First-principles data

r2SCAN predicts that In2GaB7N10 (P1) has a mean distance from B to its 4 nearest neighbours of 1.634 Å.
HSE06 predicts that AlB7Sb8 (Imm2) has a mean distance from B to its 4 nearest neighbours of 2.303 Å.